compound, space group, case, experimental value, method, result
VPt₈, I4/mmm, -, -, DFT (r2SCAN), reflectance (589 nm) 75.52 %; refractive index n (λ = 589 nm) 2.606; refractive index n (λ = 193 nm) 1.228; k at 193 nm 1.569
tantalum(IV) sulfide, R3̄m, uniaxial strain ε = -3% along [112̄0], unstrained TaS2 (phase not stated): density 6.86 g/cm³, r2SCAN+D3(BJ), lattice constant c 18.19 Å; D_calc 7.006 g/cm3; ⟨dNN⟩ 2.453 Å; minimum distance from S to its nearest neighbors 2.453 Å; longest S–neighbour distance in the first coordination sphere 2.467 Å; strain averaged over the two transverse directions 0.601 %
BaPbO₂, P4/mmm, -, -, HISS, single-crystal elastic constant C13 57.74 GPa; single-crystal elastic constant C33 169.5 GPa; single-crystal elastic constant C44 39.67 GPa; polycrystalline Poisson's ratio ν (Hill average) 0.298; longitudinal wave velocity of the polycrystalline aggregate 4.285 km/s; transverse wave speed cT in a polycrystalline solid 2.299 km/s
Hf₂TaS₂Se₄, P3m1, uniaxial strain ε = -1.6% along [0001], -, r2SCAN+rVV10, strain averaged over the two transverse directions 0.063 %
MoTi₄N₅, I4/mmm, -, -, DFT (PBEsol), electronic DOS in a window of about ±0.2 eV centered on the Fermi energy 0.429 states/eV per atom; shear modulus (VRH average) 168.9 GPa; VRH-averaged elastic modulus E 429.6 GPa; single-crystal elastic constant C11 554.0 GPa; single-crystal elastic constant C12 266.3 GPa; single-crystal elastic constant C13 129.5 GPa
BaSeI, Immm, -, -, HLE16, "mean high-frequency relative permittivity 3.262; n_avg (long-wavelength limit, mean over directions) 1.806"
D019 Ti3In, P63/mmc, +0.5% uniaxial strain along [1-100], -, DFT (r2SCAN), electronic DOS in a window of about ±0.2 eV centered on the Fermi energy 0.866 states/eV per atom; total energy per atom referenced to zero strain 0.092 meV atom⁻¹; uniaxial stress (tension positive) 0.620 GPa
Cd5Hg3S8, P3m1, P3m1 order with 38% unlike pairs, -, hybrid DFT (HSE06), strong-absorption onset (α = 10 μm⁻¹) 2.655 eV; reflectance (589 nm) 19.76 %; refractive index n (λ = 589 nm) 2.549; k at 589 nm 0.333; refractive index n (λ = 193 nm) 2.260; k at 193 nm 1.145